formula, space group, functional, remark, highest optical phonon frequency at Γ [1/cm]
SrZnAsH, R-3m, MACE-MPA-0 (machine-learned potential), without LO-TO splitting, 1228
Au2SnBi, P3m1, SevenNet-l3i5 (machine-learned potential), without LO-TO splitting, 108